DFT results

gas-phase dissociative electron attachment e⁻ + ZnMe2(PH3) → ZnMe(PH3)⁻ (as loosely held pieces) + CH3; ωB97M-V//ωB97X-D3(BJ) (remark: not checked against measurements); thermochemical onset at 0 K 2.29 eV
amorphous In-Zn oxide (In:Zn = 1:3), O atom (bonded to 1 In and 2 Zn; 1.51 Å from the defect) at interstitial H (charge +1; as a hydroxyl; nearest metals Zn at 2.3 Å, Zn at 2.3 Å, Zn at 2.5 Å, Zn at 2.5 Å and In at 2.6 Å); HSE06 on r2SCAN geometries (remark: such values missed their lab check; a learned potential made the glass); electric quadrupole coupling constant C_Q of the O-17 nucleus 3.66 MHz
gaseous Ru(NH2)3⁻, anion of: triamidoruthenium; ωB97M-V//ωB97X-D3(BJ); multiplicity of the most stable spin state 1
amorphous In-Ga-Zn-O (In:Ga:Zn = 2:1:2), H atom (of a hydroxyl; nearest O at 0.993 and 1.82 Å; its O has In at 2.21 Å (which has 6 O), In at 2.32 Å (6 O), In at 2.34 Å (5 O)) at interstitial H (charge +1; as a hydroxyl; nearest metals In at 2.5 Å, Ga at 2.7 Å, In at 2.7 Å, In at 2.9 Å and Ga at 2.9 Å); r²SCAN (remark: such values missed their lab check, which had only other elements; a learned potential made the glass); quadrupolar coupling C_Q(²H) 0.216 MHz; EFG tensor asymmetry 0.05
reaction Al(C2H5)(Cp)* → Al(C2H5)* + (Cp)* on Al/Rh-terminated RhAl(110); optB88-vdW//rev-vdW-DF2 (remark: the same calculation in rev-vdW-DF2 missed its lab check); activation energy from the adsorbed reactant 0.21 eV
a-InGaZnO4 at a low density of 5.24 g/cm³, In atom (neighbours O at 2.11, 2.12, 2.14, 2.17 and 2.18 Å; nearest metal Zn at 3.02 Å; 3.35 Å from the defect) at interstitial H (charge 0; as H on metal; nearest metals Zn at 1.7 Å, Zn at 2.3 Å, Zn at 2.9 Å, Ga at 3.1 Å and In at 3.4 Å); LAK on r2SCAN geometries (remark: a learned potential made the glass; the isotropic part lacks core polarization; this form is never the stable one in HSE06); ¹¹⁵In Fermi contact hyperfine coupling -33.3 MHz; principal value of A(¹¹⁵In) with the smallest magnitude -32.5 MHz; ¹¹⁵In A-tensor principal value (middle by absolute value) -32.7 MHz; ¹¹⁵In A-tensor principal value (largest by absolute value) -34.6 MHz
adlayer of iPr-dad on Ni/Si-terminated NiSi(111), 1.54 nm² cell, iPr-dad: 1,4-diisopropyl-1,4-diazabutadiene; rev-vdW-DF2; work function Φ at 0.6 nm⁻² 3.88 eV; adsorbate Bader charge, averaged over the adlayer, at 0.6 adsorbates/nm² -1.45 e; work function Φ at 1.3 nm⁻² 3.29 eV; adsorbate Bader charge, averaged over the adlayer, at 1.3 adsorbates/nm² -1.53 e; work function Φ at 1.9 nm⁻² 3.26 eV; adsorbate Bader charge, averaged over the adlayer, at 1.9 adsorbates/nm² -1.46 e
an extra Al atom in amorphous Ni55W45, relaxed from the largest voids, mean over sites; RPBE on r2SCAN geometries (remark: not checked against measurements; a learned potential made the glass; other atoms move most in some hops); dissolution energy at the saddle point of the lowest-barrier hop, relative to bulk Al 1.63 eV
MoOCl4 adsorbed on bare β-Mo2N(001), coverage 0.69 per nm², intact; rev-vdW-DF2 (remark: the surface is metastable, as it has a lower form); shortest bond length between an O atom of the adsorbate and an Mo atom of the surface 2.01 angstrom
a free-standing (100) film of 8 cation layers cut from polar orthorhombic (Pca21) HfO2, polar axis c, with 2 × (O replaced by 2 F) on each face per 25 Å² cell; r2SCAN+rVV10 (remark: not checked against measurements); average bond length d of surface F atoms with 1 cation neighbor 1.90 angstrom; average Bader charge q(F) at surface sites with 1 nearest-neighbour cation -0.66 e; mean cation–F bond length for 2-coordinate F at the surface 2.09 angstrom; mean Bader charge qB of μ_2-F at the surface -0.73 e; mean cation–O bond length for 3-coordinate O at the surface 2.11 angstrom; mean Bader charge qB of μ_3-O at the surface -1.32 e
amorphous In-Ga-Zn-O (In:Ga:Zn = 2:1:3), O atom (neighbours Zn at 1.94 Å (which has 4 O), Zn at 1.99 Å (4 O), In at 2.10 Å (6 O), In at 2.25 Å (5 O); 2.75 Å from the defect) at an O vacancy holding one H (charge -1; as H on metal; the missing O was bonded to 2 In and 1 Zn; nearest metals Zn at 1.8 Å, In at 2.1 Å, In at 2.3 Å, In at 3.3 Å and In at 3.4 Å); LAK ΔSCF on r2SCAN geometries (remark: not checked against measurements; a learned potential made the glass; metals trap two of the electrons, and in HSE06 such forms are almost never as stable as charge +1; includes a lasting rearrangement of the glass; without the cell's charged background, about 0.2 eV higher per unit of positive charge); O 1s chemical shift in binding energy, referenced to the average of all O sites in the defect-free film 0.10 eV
Pt (space group Fm-3m), isolated 1.13 nm thick (111) slab, 5 atomic layers, 300 K, current along [10-1]; PBEsol + non-self-consistent spin-orbit coupling (remark: not checked against measurements); ballistic-limit G/W 22.9 G₀/nm; ballistic conductance per unit cross-sectional area 1.57 ×10¹⁵ S/m²; specific ballistic conductance (G/A) divided by its bulk value 0.889; electrical conductivity normalized to the bulk value for the same constant relaxation time 0.725
amorphous In-Ga-Zn-O (In:Ga:Zn = 3:1:2), Ga atom (bonded to 4 O; to 5 O without the defect; 2.40 Å from the defect) at an O vacancy (charge +2; the missing O was bonded to 2 In, 1 Ga and 1 Zn; nearest metals In at 2.1 Å, In at 2.3 Å, Ga at 2.4 Å, Zn at 2.9 Å and Ga at 3.3 Å); r²SCAN (remark: such values missed their lab check; a learned potential made the glass; includes a lasting rearrangement of the glass); ⁷¹Ga quadrupolar coupling constant C_Q 12.1 MHz; EFG tensor asymmetry 0.31
C solute at a symmetric Σ11 (113)/[1-10] tilt boundary in BCC Mo, interstitial, 1.01 solute atoms per nm²; r2SCAN + Landauer transport (remark: this method missed its lab check on pure metals' clean boundaries; may not be converged); increase in resistance-area product over the clean boundary -0.028 fΩ m²; area-specific resistance 0.830 fΩ m²; R̄ 50.3 %; area-normalized Landauer conductance 0.6063 ×10¹⁵ S/m²
the reaction CO2* → CO* + O* on Rh(211) precovered with 15.0 O per nm², 1.07 nm² cell; optB88-vdW//rev-vdW-DF2 (remark: the same calculation in rev-vdW-DF2 missed its lab check on clean surfaces' barriers; an adsorbed state may be short-lived; the barrier may be too high, as the path starts above the reactants' lowest state; the layer rearranges into a higher form than its reference, and a lower one may exist; the search may have missed a lower arrangement of the layer); activation barrier for the back reaction starting from separately adsorbed products 0.57 eV
model native oxide of W: a-WO3, 4.1 OH nm⁻², reaction Ru(dmpd)2 → C14H21Ru* + H* (by C-H scission; Ru(dmpd)2 = bis(2,4-dimethylpentadienyl)ruthenium), 1.46 nm² cell, gas at 10 Pa; transition-state theory on optB88-vdW//r2SCAN+rVV10 (remark: r2SCAN+rVV10 missed its lab check on sticking probabilities; a higher saddle may lie on the way; an unconfirmed saddle; an upper limit; one patch of a glass that a learned potential made; with estimated vibrations); log10 of the first-order rate constant for reaction of the adsorbed species, in s⁻¹, at 250 °C -5.1
MoS2/WS2/MoS2 trilayer with a 3R-type lower interface and a 2H-type upper interface (AbA BcB CbC), sites lettered from the bottom, anions in capitals, strained to a common lattice; r2SCAN+rVV10 (remark: not checked against measurements); layer-projected weight of the conduction band minimum (CBM) on layer 2 from the bottom 0.00 %; layer-projected weight of the conduction band minimum (CBM) on layer 3 from the bottom 0.00 %
reaction AlF* → Al* + F* on the Al/Ni-terminated NiAl(110) surface; harmonic transition-state theory on optB88-vdW//rev-vdW-DF2 (remark: the same calculation in rev-vdW-DF2 missed its lab check on barriers); 200 °C forward rate constant, log10(k/s⁻¹) -0.3; 300 °C forward rate constant, log10(k/s⁻¹) 2.0; 400 °C forward rate constant, log10(k/s⁻¹) 3.6; log10 of the reverse rate constant in s⁻¹ at 300 °C, per site at unit coverages 12.5; log10 of the reactive sticking coefficient at 300 °C 0.0
S-site Pb in free-standing 2H-WS2 single layer; rev-vdW-DF2 (remark: a lower bound, as the guest's own compounds aren't counted; not checked against measurements); defect formation energy in the neutral charge state, W-rich limit, bulk fcc Pb as the Pb reservoir 1.97 eV; defect formation energy in the neutral charge state, S-rich limit, bulk fcc Pb as the Pb reservoir 3.21 eV
aqueous cleavage of the Si-C bond of Si(OH)3-CH2Cl (a cluster model of a low-k film, as made or after a plasma) by acid hydrolysis with H3O⁺, 3 further explicit waters, etchant at 1 mol/L, an alternative to the lowest path found, associative path; r2SCAN-D4/SMD//B3LYP-D4 (remark: this method missed its lab check; probably too high, as the hydronium must stay beside the bond); effective activation Gibbs energy at 25 °C (maximum rise above the lowest preceding minimum, reactants included) 184.5 kJ/mol
Ga dangling bond back-bonded to three N atoms near the interface of SiO2 on the polar faces of GaN, 0.7 Å into the GaN from interface 1, the Ga face, (0001), of GaN against SiO2, total charge 0, reaction: Ga• + H2O → Ga-OH + H; HSE06 (remark: one path at one site in one model; the dangling bond's spin starts on another atom; the released atom ends up bonded, not free; more than one step, with one saddle converged; not checked against measurements); energy at the top of the minimum-energy path relative to the unreacted neutral dangling bond and isolated H2O 0.65 eV
gaseous GeHFCl, name: chlorofluorogermyl radical; ωB97X-D3(BJ); Hirshfeld ρs(F) 0.07; Hirshfeld ρs(Cl) 0.12
gas-phase dissociative ionization e⁻ + YMe2 → YMe + CH3⁺ + 2 e⁻; PBE0-D3(BJ)//ωB97X-D3(BJ) (remark: not checked against measurements); thermochemical onset at 0 K 12.53 eV
In-Ga-O in the amorphous phase (In:Ga at. ratio 1:2), Ga atom (neighbours O at 1.83, 1.84 and 1.90 Å; H at 1.79 Å; nearest metal Ga at 2.97 Å; 1.79 Å from the defect) with the most spin in its sphere at an O vacancy holding two H (charge +1; as H2; the missing O was bonded to 4 Ga; nearest metals Ga at 1.9 Å, Ga at 2.2 Å, Ga at 2.3 Å, Ga at 2.3 Å and Ga at 3.3 Å); r²SCAN (remark: not checked against measurements; a learned potential made the glass; this method's Ga and In couplings were 30 to 70% too small in two measured radicals; the isotropic part lacks core polarization; this form is never the stable one in HSE06); Fermi contact term of the ⁶⁹Ga nucleus 1786 MHz; principal ⁶⁹Ga hyperfine coupling constant of smallest magnitude 1720 MHz; intermediate-magnitude principal value of the ⁶⁹Ga hyperfine tensor 1722 MHz; largest-magnitude principal value of the ⁶⁹Ga hyperfine tensor 1915 MHz